- rubidium potassium neptunium oxide (RbK4Np3O12) (space group I4/mmm): r2SCAN+U minimum neptunium–oxygen bond distance d_min 1.83 Å, minimum rubidium–oxygen bond distance d_min 2.55 Å, minimum potassium–oxygen bond distance d_min 3.10 Å
- C4H6O7Sr (space group P2_1): r2SCAN+rVV10 distance to the convex hull 120 meV per atom, cohesive energy E_c 4.93 eV per atom, theoretical density 2.39 g/cc
- Ta2V3Sn (space group P63/mmc): r2SCAN meta-GGA NN V–V separation 2.36 Å, minimum vanadium–tin bond distance d_min 2.67 Å, minimum tantalum–tin bond distance d_min 2.97 Å
- cesium tantalum sulfide (Cs3TaS4) (space group Pnma): r2SCAN+rVV10 shifted to the HSE06 gap refractive index n (λ → ∞) 1.99, optical permittivity ε_opt 3.96, refractive index n (λ = 589 nm) 2.07, birefringence in the long-wavelength limit 0.012, birefringence (λ = 589 nm) 0.014, Abbe number 16